Computed values

According to HSE, La on Zr's site next to N on O's site in monoclinic ZrO2 in P21/c (charge -1, spin 1/2, on the O site with 4 Zr at a mean 2.21 Å, about C1 symmetry, nucleus: Zr with 6 O at 2.06 to 2.26 Å and 1 N at 2.28 Å, 2.28 Å from the atom with the most spin) (remark: this charge is never the stable one; the isotropic part is numerically unsure by about 3 MHz; the isotropic part lacks core polarization) has an a$_{iso}$(⁹¹Zr) of 10.4 MHz. According to r2SCAN on HSE06 geometries, the F-Ga pair (F$_{\mathrm{O}}$–Ga$_{\mathrm{Hf}}$) in HfO$_4$Zr in Pc (polar orthorhombic phase, Hf and Zr in alternate (001) planes, charge +1, spin 1/2, on the O site with 2 Hf and 1 Zr at a mean 2.11 Å, about C1 symmetry, nucleus: Zr with 7 O at 2.02 to 2.37 Å, 2.37 Å from the atom with the most spin) (remark: a lower, rearranged state exists; the isotropic part is numerically unsure by about 3 MHz; the isotropic part lacks core polarization; in a test radical the isotropic part was over 25% off the all-electron value) has an a$_{iso}$(⁹¹Zr) of 8.14 MHz. At the HSE level, the vacancy-vacancy pair (V$_{\mathrm{O}}$–V$_{\mathrm{O}}$) in O$_4$SiZr in I4$_1$/amd (charge -1, spin 1/2, about C2 symmetry, nucleus: Zr with 6 O at 2.23 to 2.32 Å, with the most spin) (remark: hardly checked against measurements for such a metal; this charge is never the stable one; much of the isotropic part may be the PAW potential's error; the isotropic part is numerically unsure by about 3 MHz; the orbital term is left out, and may be large; the isotropic part lacks core polarization) shows an a$_{iso}$(⁹¹Zr) of 125 MHz.